First-principles data

HSE06 gives F3PS4Sn3 in R3 a high-frequency dielectric constant of 4.18, a RI of 2.05, a birefringence of 0.157, a normal-incidence reflectivity from ε_∞ of 0.118 and an electronic dipole polarizability of 35.1 Å³ per formula unit.